Calculated properties

tetragonal Mn2O12PbTi3 (P-421m) / r²SCAN+U / shear modulus of elasticity 104 GPa / Young's modulus 269 GPa
orthorhombic LaO8SrY4 (Pmn21) / r2SCAN / shear modulus of elasticity 67 GPa / Young's modulus 169 GPa
triclinic Al4Nb3O14 (P-1) / r2SCAN / shear modulus of elasticity 100 GPa / Young's modulus 261 GPa
TlHfO(AsO4) (Pna21) / r2SCAN / shear modulus of elasticity 41 GPa / Young's modulus 104 GPa
Zn4In3GaAs4Te4 (P1) / r²SCAN+rVV10 / shear modulus of elasticity 27 GPa / Young's modulus 71 GPa
Li8Hf3TiN8 (P-1) / r2SCAN / shear modulus of elasticity 122 GPa / Young's modulus 279 GPa
tetragonal Ge10Sc11 (I4/mmm) / r2SCAN / shear modulus of elasticity 57 GPa / Young's modulus 142 GPa
tetragonal NTa2Zr (P4/nmm) / r2SCAN / shear modulus of elasticity 82 GPa / Young's modulus 219 GPa
triclinic H3Mo16Ta2Te24 (P-1) / r2SCAN / shear modulus of elasticity 18 GPa / Young's modulus 46 GPa
monoclinic Mo3O22V4W (Cc) / r2SCAN / shear modulus of elasticity 46 GPa / Young's modulus 111 GPa
Os2Al2Si (P4/nmm) / r2SCAN / shear modulus of elasticity 144 GPa / Young's modulus 359 GPa
AlSbO4 (Pna21) / r²SCAN+rVV10 / shear modulus of elasticity 128 GPa / Young's modulus 324 GPa
orthorhombic Sc2Mo3O12 (scandium(III) molybdate) (Pbcn) / r2SCAN / shear modulus of elasticity 24 GPa / Young's modulus 57 GPa
orthorhombic Ir2Ta (Pnma) / r2SCAN / shear modulus of elasticity 156 GPa / Young's modulus 403 GPa
orthorhombic NiP2 (nickel diphosphide) (Pnnm) / r2SCAN / shear modulus of elasticity 102 GPa / Young's modulus 251 GPa
YCo (Pm-3m) / r2SCAN / shear modulus of elasticity 49 GPa / Young's modulus 121 GPa
trigonal Cs2Pd9Pt6Te30 (P-31m) / r2SCAN / shear modulus of elasticity 23 GPa / Young's modulus 60 GPa
trigonal AcHf2N3 (P-3m1) / PBEsol / shear modulus of elasticity 146 GPa / Young's modulus 353 GPa
orthorhombic F12InK2NaZn4 (Imm2) / r²SCAN+rVV10 / shear modulus of elasticity 34 GPa / Young's modulus 90 GPa
Nb3Al2C2 (P63/mmc) / r2SCAN / shear modulus of elasticity 88 GPa / Young's modulus 226 GPa
triclinic CuMn3O7 (P-1) / r²SCAN+U / shear modulus of elasticity 52 GPa / Young's modulus 135 GPa
LaMoO5 (P-1) / r2SCAN / shear modulus of elasticity 36 GPa / Young's modulus 95 GPa
Laves phase Cu3Mg2Si / r2SCAN / shear modulus of elasticity 73 GPa / Young's modulus 178 GPa
K7CuTa8O24 (P4mm) / r²SCAN+U / shear modulus of elasticity 109 GPa / Young's modulus 273 GPa
MgW4O12 (P1) / r²SCAN+U / shear modulus of elasticity 77 GPa / Young's modulus 186 GPa
monoclinic B9C2N9 (Pm) / r²SCAN+rVV10 / shear modulus of elasticity 103 GPa / Young's modulus 252 GPa
MgSc8In22TcS48 (P1) / r2SCAN / shear modulus of elasticity 30 GPa / Young's modulus 80 GPa
trigonal P7Pd12Sr2 (P-3) / r2SCAN / shear modulus of elasticity 33 GPa / Young's modulus 91 GPa
cubic InO6PaRa2 (Fm-3m) / r2SCAN / shear modulus of elasticity 66 GPa / Young's modulus 169 GPa
antiperovskite La3AlN (Pm-3m) / PBEsol / shear modulus of elasticity 45 GPa / Young's modulus 112 GPa
orthorhombic AsSc2Si (Cmcm) / r2SCAN / shear modulus of elasticity 62 GPa / Young's modulus 153 GPa
Ca2CrTiO6 (P21/c) / r²SCAN+U / shear modulus of elasticity 111 GPa / Young's modulus 279 GPa